MgO4Ti2 (I41/a, No. 88) / r2SCAN+DMFT on the frontier bands at 600 K, paramagnetic / gap of the paramagnet by DMFT on the frontier bands 2 eV / lasting local moment by DMFT on the frontier bands 1 μB